Simulation summary

| Formula | Functional | Remark | Thermochemical threshold energy at 0 K [eV] |
|---|---|---|---|
| the gas-phase dissociative ionization e⁻ + ZrCl2Br → ZrClBr + Cl⁺ + 2 e⁻ | CCSD(T)//ωB97X-D3(BJ) | not checked against measurements | 18.17 |
| gas-phase dissociative electron attachment e⁻ + SiH(NEt2) → SiH + NEt2⁻ | r²SCAN-D4//ωB97X-D3(BJ) | not checked against measurements | 3.20 |